formula; space group; case; theory; remark; result; lab value
ScPdAuZn; F-43m, cubic; neutral Sc antisite on the Pd site (Sc_Pd), supercell size: 32 atoms, reference: pure elements; MACE-MPA-0 (machine-learned potential); -; defect formation enthalpy ΔH_f 1.2 eV; -
In3BiTe4; I4/mmm, tetragonal; neutral In monovacancy (V_In) (site 2 of 2), periodic cell with 32 atoms; r²SCAN; -; average DOS within approximately ±0.4 eV of the Fermi level 0.396 states/eV per atom; -
Pb2FeNbO6; I4/mmm, tetragonal; -; HSE06; not the ground state; largest atomic spin magnetic moment 4.185 μB; PbFe0.5Nb0.5O3 (alloy, rhombohedral perovskite, R3): ordered moment 0.8 μB (polycrystal, for Fe, 77 K, neutron diffraction)
Sc5AuAl4; P4/mmm, tetragonal; neutral Sc monovacancy (V_Sc) (site 3 of 3), periodic cell with 40 atoms; r²SCAN; -; average DOS within approximately ±0.4 eV of the Fermi level 0.534 states/eV per atom; -